DFT results

Crystal, Space group, System, Functional, Remark, E_surf [J/m²]
FePd5Cu6(001), Immm, 5.7-Å-thick slab, PBEsol, -, 1.76
ScRuNiSi2(100), I-4m2, 7.7-Å-thick slab, HSE06, doubtful: it includes the strain energy of another functional's geometry, 2.27
ZrNbGa, I4/mmm, "(100) surface, 9.6 Å film", r2SCAN+SOC, doubtful: it includes the strain energy of another functional's geometry, 2.26
Co4ZnAl5(110), P4/mmm, 4.0-Å-thick slab, BEEF-vdW, doubtful: it includes the strain energy of another functional's geometry, 1.92
Rb2MoO2S2(001), C2/c, 12.7-Å-thick slab, HSE06, -, 0.12
Ta5Ru, P4/mmm, "(110) surface, 11.3 Å film", rev-vdW-DF2, doubtful: it includes the strain energy of another functional's geometry, 2.90
Mn2Fe2Co(10-11), R-3m, 6.3-Å-thick slab, PBEsol, doubtful, 3.32
Rb5Cl4I(110), I4/mmm, 10.1-Å-thick slab, PBEsol, -, 0.09